Q: What does HISS give for neutral V(Mo) in Al₄Ni₂MoTi in Pmm2 (supercell of 32 atoms)?
A: The density of electronic states g(E) within roughly 0.4 eV on either side of the Fermi level is 0.300 states/eV per atom, the spin polarization near the Fermi level is 12.47 %, the total spin magnetic moment of the cell is 4.939 μB and the largest atomic spin magnetic moment is 0.513 μB.